Calculated properties

Task: estimate the HSE result for the (100) surface of Ti-Mo-Al compound TiMo2Al2 (P4/mbm) (6.7-Å-thick slab).
Answer: density of states within about 0.2 eV of the Fermi energy 0.481 states/eV per atom

Q: What does GGA-PBEsol give for Ca3Ir2B (C2/c)?
A: The ΔEf is -0.4 eV/atom.

Q: What does LDA give for a neutral H interstitial in MgZr2In (I4/mmm) (32-atom cell, from the pure elements) (remark: doubtful: it includes the strain energy of another functional's geometry)?
A: The defect formation enthalpy ΔHf is -0.9 eV.

Q: What does r²SCAN give for a (11-20)-cut slab of titanium indium nitride Ti2InN (slab thickness of about 9 Å, indexed in the ordered cell, In atoms nearest the surface replaced with Tl)?
A: The density of states within about 0.2 eV of the Fermi energy is 0.536 states/eV per atom.

Q: What does r²SCAN give for the Mg-Ir-Al compound Mg2Ir2Al (Immm)?
A: The unit-cell edge length a is 3.858 Å, the lattice parameter b is 5.589 Å and the c is 7.778 Å.

Q: What does r²SCAN give for the (100) surface of InAl2NP2 (I-4m2) (3.7 Å film)?
A: The E_vac − E_CBM is 3.6 eV.

Task: estimate the PET-OMat-S (machine-learned potential) result for the strontium magnesium carbide SrMgC4 (C2/m).
Answer: ΔEf 0.2 eV/atom

Task: estimate the LDA result for the rubidium indium iodide RbIn4I5 (I4/m).
Answer: volume 39 Å3/atom

Task: estimate the GGA-PBEsol result for the neutral lithium interstitial (Li_i) in cesium manganese telluride CsMnTe2 (P-1) (simulation box of 32 atoms) (remark: doubtful).
Answer: total spin moment per cell 0.272 μB and largest single-site spin moment (m_max) 3.585 μB

Q: What does GGA-PBEsol give for the (100) surface of rhodium cobalt phosphide RhCoP (P4/nmm) (14.0-Å-thick slab)?
A: The WF is 5.0 eV.

Q: What does EAM (force field) give for the (101) surface of Ti4TaAl5 (P4/mmm) (8.3 Å film)?
A: The surface energy per unit area is 1.2 J/m².

Q: What does HSE give for the (11-20) surface of Cs2KI3 (P-3m1) (5.2 Å film)?
A: The calculated bandgap is 4.7 eV.